DFT results

Rb₄LiSn₈TeBr₁₉ (P2, No. 3) / HSEsol / formation enthalpy: -1.1 eV/atom
NbZn₂Ga (Cmcm, No. 63), (0 1 1)-oriented surface / r²SCAN / workfunction: 4.2 eV
ScTiPd₆ (Fm3̄m, No. 225) / r²SCAN / crystal density: 10.00 g/cm³ / E_compound − E_competing phases: -1 meV/atom / cohesive energy: 4.94 eV/atom / D(E_F): 0.26 per eV per atom
Sc₆O₅N (P3̄m1, No. 164) / PBEsol with the coupling to phonons / electronic specific heat coefficient γ: 16.07 mJ/(mol K²)
Ba₃Ti₃O₆(BO₃)₂ (P31m, No. 157) / r²SCANh, of the electrons alone, at long wavelengths / birefringence Δn: 0.056 / real part of the refractive index: 2.025
Ti₂O₂N (Immm, No. 71) / r²SCAN / formation enthalpy: -2.8 eV/atom
rock-salt GeAs / r²SCAN / G: 56 GPa / Young's modulus: 138 GPa
Ti₂GaO (P6₃/mmc, No. 194) / r²SCAN / volume: 13 Å³/atom